Calculated properties

Y2TaNbO8 (Pnc2) / MACE-MPA-0 (machine-learned potential) / volume: 13.2 Å³/atom
Pt3Cu (Cmmm) / PET-OMAD-S (machine-learned potential) / volume: 14.2 Å³/atom
LuTa3O9 (P2_1/m), (100) biaxial strain, ε = -2.25% / LAK / calculated smallest direct gap: 4.359 eV
K3BaSe2I (P4/mmm) / PET-OMat-S (machine-learned potential) / volume: 44.3 Å³/atom
BaPbSn2O6 (Amm2), +2% biaxial strain in the (001) plane / HSE06@PBE / calculated smallest direct gap: 2.433 eV
PdPt3Ge4 (Pm), (010) biaxial strain, ε = +2.25% / DFT-PBE / longest distance from Ge to its first shell of neighbours: 2.732 Å / strain normal to the (010) plane: -2.829 %
Ge2CO2 (I-4m2), (001) biaxial strain, ε = -2% / PBE+D3(BJ) / static permittivity: 8.6
WReSe4 (P-6m2) / PBE+D3(BJ) / density of states within about 0.2 eV of the Fermi level: 0.556 states/eV per atom / spin polarisation near the Fermi level: 9.76 % / largest spin moment on one atom: 0.282 μB
Si7C (P-43m), -4.5% biaxial strain in (001), no Poisson relaxation / MS2 / density of states within about 0.2 eV of the Fermi level: 0.033 states/eV per atom / energy relative to the unstrained cell: 68.86 meV/atom / mean in-plane stress, positive in tension: -15.21 GPa
ZnSnO2 (Pmm2) / DFT (LDA) (remark: doubtful: it includes the strain energy of another functional's geometry) / energy of formation: -1.25 eV/atom
BaSiCS, sheet, on the lattice of PbSiCS / rev-vdW-DF2 (remark: doubtful) / ionization energy: 5.01 eV
Sr2TiNbO6 (P4/mmm), (001) biaxial strain, ε = -2% / DFT-PBE (remark: doubtful: the k-mesh, or the interpolation on it, may be too coarse) / density of states within about 0.2 eV of the Fermi level: 0.195 states/eV per atom
YZn3CoO6 (R3m) / DFT (r2SCAN) / largest spin moment on one atom: 1.880 μB
WMoTe4, sheet / DFT-PBEsol / ionization energy: 4.87 eV
Cs2YAgCl6 (Fm-3m), +2% biaxial strain in (001), no Poisson relaxation / PET-OMAD-S (machine-learned potential) / energy relative to the unstrained cell: 4.385 meV/atom / mean in-plane stress, positive in tension: 1.088 GPa
SiGe3 (P-4m2), -3% biaxial strain in (001), no Poisson relaxation / hybrid DFT (HSE06) (remark: doubtful: it includes the strain energy of another functional's geometry) / energy relative to the unstrained cell: 31.95 meV/atom
hexagonal Ni2In (P6_3/mmc), pressure: 2 GPa / DFT-PBE / lattice constant a: 4.291 Å / lattice constant c: 5.222 Å / density: 9.261 g/cm³ / mean distance to the nearest neighbour: 2.522 Å / shortest distance from In to its first shell of neighbours: 2.478 Å / longest distance from In to its first shell of neighbours: 2.800 Å; vs experiment: Ni2In (P63/mmc) at ambient pressure: a = 4.189, c = 5.123 Å
Hf3TiO8 (P-4m2), in the Hf3ZrO8 lattice / revPBE / calculated band gap: 2.22 eV
Na2O (Fm-3m) / GW (G₀W₀@LDA) / calculated band gap: 4.07 eV
NbP (I4_1md), (001) biaxial strain, ε = +0.8% / DFT-PBE / lowest optical phonon at the zone centre (negative if imaginary): 177.7 cm⁻¹
Na4PbCTe (R3m) / DFT-PBE / mean electron mass: 0.97 m_e
Ba2TiSnO6 (P4/mmm), (001) biaxial strain, ε = -1.2% / PET-MAD-S 1.6 (machine-learned potential) / energy relative to the unstrained cell: 4.121 meV/atom / mean in-plane stress, positive in tension: -4.158 GPa
orthorhombic BaCl2 (Pnma), (100) biaxial strain, ε = +0.75% / PET-OMat-S (machine-learned potential) / energy relative to the unstrained cell: 0.429 meV/atom / mean in-plane stress, positive in tension: 0.304 GPa
InGaSTe (Fmmm) / optB88-vdW / energy of formation: -0.41 eV/atom